Formula, Space group, Case, Method, Magnetic moment per atom [μ_B/atom]
FeCoNi2, No. 25, [001]–[100] shear strain: +0.75%, vdW-DF-C09, 1.36